| formula | space group | system | theory | remark | formation enthalpy [eV] |
|---|---|---|---|---|---|
| SnGe₃SeTe₃ | R3m, No. 160 | neutral point defect Va_Te (next to 6 Ge), 32-site supercell, all Δμ = 0 relative to the elemental phases | HSE06 hybrid DFT | doubtful: it includes the strain energy of another functional's geometry | 2.19 |